DFT results

Within r2SCAN+rVV10 with HSE06 band edges, MgPSe3(0001) (R-3) contacted by LaTe(100) (Fm-3m) (remark: this method failed a lab check: a barrier's change between two metals on one substrate) is found to have an n-type Schottky barrier of 0.75 eV and a p-type Schottky barrier of 2.26 eV. Within r2SCAN, ZnO(10-10) with a ScNiGa2 overlayer is found to have an interface energy per unit area of -1.88 J m⁻². HgCdTe2(001) (P-4m2) [zincblende (100)] contacted by Pd2Ge(10-11) (P-62m) was studied in r2SCAN+rVV10 with HSE06 band edges (remark: this method failed a lab check: a barrier's change between two metals on one substrate), where its n-type Schottky barrier equals -0.22 eV and its p-type Schottky barrier equals 0.65 eV. Within r2SCAN+rVV10 with HSE06 band edges, P4/mmm CoPt(001) on I-42m Cu2CdSiTe4(001) (remark: this method failed a lab check: a barrier's change between two metals on one substrate) is found to have an n-type Schottky barrier of 0.81 eV and a p-type Schottky barrier of 0.33 eV. Within r2SCAN, β-Ga2O3(100) with a ReO3 overlayer is found to have an interface energy per unit area of 1.22 J m⁻². the interface between Bi(0001) and ZrO2-ended BaZrO3(001) (cubic perovskite structure) was studied in r2SCAN+rVV10 with HSE06 band edges, where its n-type Schottky barrier equals 2.65 eV. Pnnm FeSe2(101) on Im-3 IrAs3(100) was studied in r2SCAN+rVV10, where its work of separation equals 1.28 J m⁻², its smallest cross-interface atomic separation equals 2.31 angstrom and its dipole potential step across the interface equals -0.29 eV. Within r2SCAN, Ge(001) with a VIr3 overlayer is found to have an interface energy per unit area of 0.80 J m⁻². CaMg2Sb2(10-11) (P-3m1) contacted by TmAu(111) (Pm-3m) was studied in r2SCAN+rVV10 with HSE06 band edges (remark: this method failed a lab check: a barrier's change between two metals on one substrate; 4f levels left out), where its n-type Schottky barrier equals 0.39 eV and its p-type Schottky barrier equals 0.78 eV. Within HSE06+SOC, the junction between InAs and In0.125Al0.875As0.25Sb0.75 (substrate: GaSb(001)) is found to have a band offset CBM(In0.125Al0.875As0.25Sb0.75) − CBM(InAs) of 1.299 eV, a band offset VBM(InAs) − VBM(In0.125Al0.875As0.25Sb0.75) of -0.151 eV, a calculated band gap of InAs of 0.263 eV and a calculated band gap of In0.125Al0.875As0.25Sb0.75 of 1.410 eV. Within r2SCAN, Zr2Pd on AlN(000-1) is found to have an interface energy per unit area of 1.59 J m⁻². Within r2SCAN+rVV10, the interface between Pd(111) and BeO(11−20) (wurtzite structure) is found to have an equilibrium interfacial distance d_0 of 2.23 angstrom.